First-principles data

Q: What does r2SCAN give for crystalline Hf₃NbN₄/ZrO₂, with 4.5 interfacial O atoms per nm² (remark: a learned potential made the glass)?
A: The Φm,vac (separated metal slab) is 5.819 eV.

Q: What does r2SCAN give for crystalline Al3W on amorphous HfO2 with 4.5 O/nm² between them (remark: a learned potential made the glass)?
A: The Φm,vac (separated metal slab) is 4.539 eV and the work of separation with slabs frozen at the interface geometry is 2.712 J m-2.

Task: estimate the r2SCAN result for crystalline Ir₃Ti/Al₂O₃ (remark: a learned potential made the glass).
Answer: Φm,vac (separated metal slab) 4.387 eV and work of separation with slabs frozen at the interface geometry 2.904 J m-2

Task: estimate the r2SCAN result for largely disordered NiY/ZrO₂, with 7 interfacial O atoms per nm² (remark: a learned potential made the glass).
Answer: Φm,vac (separated metal slab) 3.160 eV

Q: What does r2SCAN give for largely disordered Ca₃Tc/HfO₂, with 2 interfacial O atoms per nm² (remark: a learned potential made the glass)?
A: The Φm,vac (separated metal slab) is 2.904 eV and the work of separation with slabs frozen at the interface geometry is 3.452 J m-2.

Task: estimate the r2SCAN result for W3Ti on amorphous HfSiO4 (remark: a learned potential made the glass).
Answer: Φm,vac (separated metal slab) 3.654 eV and work of separation with slabs frozen at the interface geometry 2.408 J m-2

Task: estimate the r2SCAN result for crystalline Nb₃Zn/ZrO₂, with 4.5 interfacial O atoms per nm² (remark: a learned potential made the glass).
Answer: Φm,vac (separated metal slab) 5.063 eV and work of separation with slabs frozen at the interface geometry 3.555 J m-2

Task: estimate the r2SCAN result for NiSc/Al₂O₃ (remark: a learned potential made the glass).
Answer: Φm,vac (separated metal slab) 3.005 eV and work of separation with slabs frozen at the interface geometry 3.143 J m-2

Task: estimate the r2SCAN result for crystalline Ir₃Hf/HfO₂, with 7 interfacial O atoms per nm² (remark: a learned potential made the glass).
Answer: Φm,vac (separated metal slab) 5.024 eV and work of separation with slabs frozen at the interface geometry 3.870 J m-2

Q: What does r2SCAN give for largely disordered CaRu/ZrO₂, with 2 interfacial O atoms per nm² (remark: a learned potential made the glass)?
A: The Φm,vac (separated metal slab) is 2.961 eV and the work of separation with slabs frozen at the interface geometry is 3.857 J m-2.

Task: estimate the r2SCAN result for Zr₃Ca/HfO₂ (remark: a learned potential made the glass).
Answer: Φm,vac (separated metal slab) 2.890 eV and work of separation with slabs frozen at the interface geometry 3.345 J m-2

Task: estimate the r2SCAN result for crystalline W₃HfC₄/Al₂O₃, with 2 interfacial O atoms per nm² (remark: a learned potential made the glass).
Answer: Φm,vac (separated metal slab) 5.385 eV and work of separation with slabs frozen at the interface geometry 2.695 J m-2

Q: What does r2SCAN give for crystalline VZrN2 on amorphous HfO2 (remark: a learned potential made the glass)?
A: The Φm,vac (separated metal slab) is 2.793 eV and the work of separation with slabs frozen at the interface geometry is 2.245 J m-2.

Task: estimate the r2SCAN result for crystalline Ta3HfC4 on amorphous Al2O3 with 7 O/nm² between them (remark: a learned potential made the glass).
Answer: Φm,vac (separated metal slab) 4.896 eV

Task: estimate the r2SCAN result for Ni₃Cd/Al₂O₃ (remark: a learned potential made the glass).
Answer: Φm,vac (separated metal slab) 4.006 eV and work of separation with slabs frozen at the interface geometry 0.914 J m-2

Q: What does r2SCAN give for crystalline Zr₃NbN₄/HfSiO₄, with 7 interfacial O atoms per nm² (remark: a learned potential made the glass)?
A: The Φm,vac (separated metal slab) is 4.765 eV.

Task: estimate the r2SCAN result for crystalline HfWC₂/ZrO₂, with 7 interfacial O atoms per nm² (remark: a learned potential made the glass).
Answer: Φm,vac (separated metal slab) 5.082 eV

Task: estimate the r2SCAN result for crystalline HfMoN₂/HfO₂, with 7 interfacial O atoms per nm² (remark: a learned potential made the glass).
Answer: Φm,vac (separated metal slab) 5.416 eV

Task: estimate the r2SCAN result for Fe₃Mg/Al₂O₃ (remark: a learned potential made the glass).
Answer: Φm,vac (separated metal slab) 3.403 eV and work of separation with slabs frozen at the interface geometry 1.950 J m-2

Task: estimate the r2SCAN result for Ga/HfSiO₄ (remark: a learned potential made the glass).
Answer: Φm,vac (separated metal slab) 4.217 eV and work of separation with slabs frozen at the interface geometry 0.398 J m-2

Task: estimate the r2SCAN result for crystalline Tc/HfSiO₄ (remark: a learned potential made the glass).
Answer: Φm,vac (separated metal slab) 4.722 eV and work of separation with slabs frozen at the interface geometry 1.526 J m-2

Q: What does r2SCAN give for Nb₃Ag/HfO₂ (remark: a learned potential made the glass)?
A: The Φm,vac (separated metal slab) is 3.863 eV and the work of separation with slabs frozen at the interface geometry is 1.888 J m-2.

Q: What does r2SCAN give for crystalline NbW/Al₂O₃, with 7 interfacial O atoms per nm² (remark: a learned potential made the glass)?
A: The Φm,vac (separated metal slab) is 4.932 eV and the work of separation with slabs frozen at the interface geometry is 1.321 J m-2.

Q: What does r2SCAN give for largely disordered Zr₃Pd/Al₂O₃, with 7 interfacial O atoms per nm² (remark: a learned potential made the glass)?
A: The Φm,vac (separated metal slab) is 3.422 eV.

Task: estimate the r2SCAN result for crystalline Zr₃TiN₄/HfO₂, with 7 interfacial O atoms per nm² (remark: a learned potential made the glass).
Answer: Φm,vac (separated metal slab) 5.013 eV

Q: What does r2SCAN give for Hf₃Ru/ZrO₂ (remark: a learned potential made the glass)?
A: The Φm,vac (separated metal slab) is 3.654 eV and the work of separation with slabs frozen at the interface geometry is 3.984 J m-2.

Task: estimate the r2SCAN result for crystalline IrOs/Al₂O₃ (remark: a learned potential made the glass).
Answer: Φm,vac (separated metal slab) 5.455 eV and work of separation with slabs frozen at the interface geometry 1.388 J m-2

Q: What does r2SCAN give for In/Al₂O₃ (remark: a learned potential made the glass)?
A: The Φm,vac (separated metal slab) is 3.884 eV and the work of separation with slabs frozen at the interface geometry is 0.400 J m-2.

Q: What does r2SCAN give for crystalline V₃TaC₄/HfO₂, with 2 interfacial O atoms per nm² (remark: a learned potential made the glass)?
A: The Φm,vac (separated metal slab) is 5.295 eV and the work of separation with slabs frozen at the interface geometry is 2.480 J m-2.

Task: estimate the r2SCAN result for largely disordered NiZr/Al₂O₃, with 4.5 interfacial O atoms per nm² (remark: a learned potential made the glass).
Answer: Φm,vac (separated metal slab) 3.614 eV

Task: estimate the r2SCAN result for crystalline Ru₃Zn/HfO₂ (remark: a learned potential made the glass).
Answer: Φm,vac (separated metal slab) 4.861 eV and work of separation with slabs frozen at the interface geometry 1.198 J m-2

Q: What does r2SCAN give for Zr₃Mg/ZrO₂ (remark: a learned potential made the glass)?
A: The Φm,vac (separated metal slab) is 3.503 eV and the work of separation with slabs frozen at the interface geometry is 3.021 J m-2.